Computed values

LuFeGe2 [Cmcm], -4.5% biaxial strain in the (001) plane
functional: DFT-r2SCAN
lattice constant a: 3.868 angstrom
unit-cell parameter b: 16.04 angstrom
lattice parameter c: 4.305 angstrom
ρ: 9.350 g/cm3
mean NN distance: 2.413 angstrom
minimum first-shell distance around Lu: 2.923 angstrom

VMgN2 [R-3m], nonmagnetic calculation
functional: DFT-PBEsol
lattice constant a: 2.887 angstrom
lattice parameter c: 14.97 angstrom
ρ: 4.760 g/cm3
mean NN distance: 2.054 angstrom

Co2YP2 [I4/mmm]
functional: DFT-PBEsol
lattice constant a: 3.787 angstrom
lattice parameter c: 9.319 angstrom
ρ: 6.679 g/cm3
mean NN distance: 2.357 angstrom

Hf2Ge [I4/mcm], -0.8% biaxial strain parallel to (110)
functional: DFT-r2SCAN
lattice constant a: 6.587 angstrom
lattice parameter c: 5.252 angstrom
ρ: 12.52 g/cm3
mean NN distance: 2.752 angstrom
minimum first-shell distance around Hf: 2.807 angstrom
largest Hf–ligand distance in the first coordination shell: 3.546 angstrom
experiment: unstrained Hf2Ge (CuAl2 type, I4/mcm): a = 6.58, c = 5.37 Å